First-principles data

According to hybrid DFT (HSE06), orthorhombic ZnHgS2 [Pmn21] (+0.75% biaxial strain in the (001) plane) has a lowest zone-centre optic mode frequency (negative when imaginary) of 20.97 cm⁻¹. At the AM05 level, rhombohedral Ga3Al2P2Sb3 [R3m] (+1% biaxial strain in the (0001) plane, other dimensions held) shows a calculated bandgap energy of 0.20 eV. According to BLYP, PdNi2Zn [P4/mmm] (remark: doubtful) has a mean carrier speed at the Fermi energy of 2.728 10⁵ m/s. According to hybrid DFT (HSE06), In3P2As [P3m1] has a calculated bandgap energy of 0.95 eV. At the DFT (r2SCAN) level, cubic CaCu4In [F-43m] (-0.75% uniaxial strain along [001]) shows an average volume per atom of 15.4 A^3/atom. According to HSE06+D3(BJ), Ti3S3Se2Te [R3] (at 2 GPa) has a calculated bandgap energy of 0.00 eV. According to PBEsol+U, LuInV2O8 [I-4] (remark: doubtful) has a me* of 1.95 m0. At the DFT (PBEsol) level, monoclinic Sr4Mg4SiGe3 [Pm] shows a transverse acoustic velocity vT in polycrystalline form of 2.987 km s⁻¹ and a ΘD (elastic) of 335.6 K. At the vdW-DF2 level, triclinic Hf2TiSe3S3 [P1] shows an average volume per atom of 25.3 A^3/atom. At the DFT (r2SCAN) level, orthorhombic TiTaRu2 [Cmcm] (remark: doubtful: the average over energy may be far from the value at the Fermi level itself, and can even change the other way) shows a D(E) averaged from about 0.2 eV below to about 0.2 eV above EF of 0.921 states/eV per atom. According to DFT (PBEsol), tetragonal Ba4PbO5 [I4] (+1% biaxial strain in the (001) plane) has a lowest zone-centre optic mode frequency (negative when imaginary) of -71.03 cm⁻¹, an average electronic part of the relative permittivity of 4.995, a directionally averaged long-wavelength refractive index of 2.235 and a birefringence (ne − no) of -0.040. At the optB86b-vdW level, ZnAu2Al [P4/mmm] shows a D(E) averaged from about 0.2 eV below to about 0.2 eV above EF of 0.236 states/eV per atom and a mean carrier speed at the Fermi energy of 12.51 10⁵ m/s. According to hybrid DFT (HSE06), rhombohedral W4Ti3 [R3m] has a formation enthalpy of 0.02 eV/atom. At the SevenNet-0 (machine-learned potential) level, TiCrC2 [R3m] (on the lattice of TiMoC2) (remark: without LO-TO splitting) shows a maximum zone-center phonon frequency (no LO-TO splitting) of 665 cm⁻¹. At the DFT (r2SCAN) level, MgAgSe2O6 [C2/m] (-1.2% uniaxial strain along [100]) shows an average volume per atom of 14.6 A^3/atom. According to HISS, CoC2N2S2 [C2/m] has a net magnetization of 0.43 μB per atom.